Simulation summary

Rh6Bi3Te8Se (P1), far pair | PBEsol | pair interaction energy (negative = attractive) -0.018 eV